{"compound": "Sn5ZnP2BiAs", "space_group": "Amm2", "method": "RPBE", "density of electronic states g(E) within roughly 0.2 eV on either side of the Fermi level [states/eV per atom]": 0.431}
{"compound": "CoPd2Si6", "space_group": "I4/mmm", "method": "DFT (LDA)", "density of electronic states g(E) within roughly 0.2 eV on either side of the Fermi level [states/eV per atom]": 0.224}